Simulation summary

amorphous Zr75Al18Ta7 oxide by r2SCAN+rVV10 (remark: a learned potential made the glass) → density 5.435 g/cm³, Young's modulus 133.250 GPa, mean coordination of the cations 6.178, mean bond length 2.084 Å, formation energy -3.529 eV/atom
melt-quenched amorphous boron germanium silicon zinc oxide (Ge/(B+Ge+Si+Zn) = 0.18, Si/(B+Ge+Si+Zn) = 0.18, Zn/(B+Ge+Si+Zn) = 0.06) by r2SCAN+rVV10 (remark: a learned potential made the glass; the cells have voids) → density 2.45 g/cm³